First-principles data

When K<sub>2</sub>MgZrSeS<sub>3</sub> [Pm] is calculated with SCAN (remark: doubtful: it includes the strain energy of another functional's geometry), the mixing energy relative to K<sub>2</sub>MgZrS<sub>4</sub> and K<sub>2</sub>MgZrSe<sub>4</sub> in the P2/m structure is 2.017 meV/atom.
We ran GGA-PBEsol on Ta<sub>4</sub>B<sub>7</sub>P [Pmm2] (middle pair) (remark: doubtful) and found that its pair interaction energy (negative = attractive) is -0.788 eV.
When the (010) surface plane of Ba<sub>2</sub>SrIn<sub>2</sub>As<sub>4</sub> [C2/m] (4.3 Å film) is calculated with GGA-PBEsol, the surface energy is 0.62 J/m^2.
We ran HSE on the (001) surface plane of La<sub>2</sub>Pd<sub>2</sub>Au<sub>3</sub> [C2/m] (20.1 Å film) and found that its work function Φ is 4.28 eV.
When YIr2GaSi [P4/nmm] is calculated with PET-OMat-S (machine-learned potential) (remark: without LO-TO splitting), the highest phonon wavenumber at q = 0 (without LO–TO splitting) is 464 1/cm.
When Fe4Co3NiPt4 [Imm2] is calculated with GAM, the density of states within about 0.4 eV of the Fermi energy is 0.682 states/eV per atom, the spin polarization near the Fermi level is -59.92 % and the largest atomic spin magnetic moment is 3.108 μB.
When Ce on the Lu site in M'-LuTaO<sub>4</sub> (1 in 4) is calculated with BEEF-vdW, the calculated largest gap near E<sub>F</sub> is 3.415 eV and the calculated energy separation between the highest filled and lowest empty states is 0.388 eV.
When a neutral In vacancy in In<sub>2</sub>TeSe [R-3m] (28-atom cell, from the pure elements) is calculated with r2SCAN+D3(BJ) (remark: doubtful: it includes the strain energy of another functional's geometry), the formation enthalpy is 0.18 eV.
We ran GGA-PBEsol on HfTiN [P3m1] (remark: without LO-TO splitting) and found that its highest phonon wavenumber at q = 0 (without LO–TO splitting) is 547 1/cm.
When the (10-10) surface plane of NiAgCu<sub>4</sub> [P-3m1] (9.0 Å film) is calculated with r²SCAN, the density of states within about 0.2 eV of the Fermi energy is 0.469 states/eV per atom, the spin polarization near the Fermi level is -31.25 % and the largest atomic spin magnetic moment is 0.619 μB.
When LaY<sub>4</sub>GaSe<sub>4</sub> [Cm] is calculated with GGA-PBEsol, the density of states within about 0.4 eV of the Fermi energy is 0.381 states/eV per atom and the mixing energy relative to La<sub>5</sub>GaSe<sub>4</sub> and Y<sub>5</sub>GaSe<sub>4</sub> in the I4/m structure is 13.66 meV/atom.
When a neutral Sb-on-P antisite (site 3 of 3) in GaAlPSb [Pm] (24-atom cell, from the pure elements) is calculated with HSE (remark: doubtful: it includes the strain energy of another functional's geometry), the formation enthalpy is 0.95 eV.